Calculated properties

According to PBEsol+D3, Cs3KNa4Se4 in P-43m has an effective mass of electrons of 0.28 mₑ. According to r2SCAN, tetragonal Rb4F2BrCl in P4/m has an effective mass of electrons of 0.43 mₑ. At the rev-vdW-DF2 level, monoclinic GeBiSbTe4 in Pm (remark: doubtful: the gap is so narrow that the bands may be inverted) shows an effective mass of electrons of 0.12 mₑ. At the PBEsol level, Al3InAs2Sb2 in Fmm2 shows an effective mass of electrons of 0.08 mₑ. According to r2SCAN, spinel Y2CdSe4 has an effective mass of electrons of 0.20 mₑ. According to PBE, orthorhombic BiSbSe2I2 in Pmc21 has an effective mass of electrons of 0.26 mₑ. According to WC, monoclinic Cd4SeS2Te in Pm has an effective mass of electrons of 0.07 mₑ. According to PBE+D3(BJ), rhombohedral Bi7SbTe12 in R3m (remark: doubtful: the gap is so narrow that the bands may be inverted) has an effective mass of electrons of 0.08 mₑ. At the PBEsol level, monoclinic In5GaAl4P4As6 in Pm shows an effective mass of electrons of 0.06 mₑ. At the vdW-DF level, a nanosheet of rhombohedral indium monotelluride in R3m (2 layers) shows an effective mass of electrons of 0.13 mₑ. At the PBE+D3(BJ) level, rhombohedral InAlGa2O6 (indium aluminum gallium oxide) in R3 shows an effective mass of electrons of 0.23 mₑ. At the PBE level, orthorhombic Mg2ZnSiO5 in Cmme shows an effective mass of electrons of 0.33 mₑ. According to PBE+D3(BJ), a nanosheet of monoclinic ordered As2S1.5Se1.5 in Cm (2 layers) has an effective mass of electrons of 0.15 mₑ. According to PBE, triclinic TaNbBr5Cl3 in P1 has an effective mass of electrons of 1.86 mₑ. At the rSCAN level, Pb3ZrHfTiO9 in Pm (remark: doubtful) shows an effective mass of electrons of 2.42 mₑ. According to LDA (VWN), trigonal CaFCl in P3m1 has an effective mass of electrons of 1.25 mₑ.